MgMoO4 (C2/c) | HSE (remark: doubtful: it includes the strain energy of another functional's geometry) | energy difference ΔE with respect to the Cmcm phase 47.13 meV atom⁻¹